First-principles data

## KAg2AsCl6 (R-3)
PET-MAD-S 1.6 (machine-learned potential) results
remark: without LO-TO splitting
highest optical phonon frequency at Γ: 253 cm-1

## ordered Ga0.5Al0.5Bi (#160)
GGA-PBEsol results
lowest Γ-point phonon frequency excluding acoustic modes (imaginary reported as negative): 29.64 cm-1

## Hf2Ti3ZrN6 (P-3m1)
r2SCAN+rVV10 results
cell volume per atom: 10.6 A^3/atom

## O12SbSn2Ta3 (#1)
GGA-PBEsol results
enthalpy of formation: -2.28 eV per atom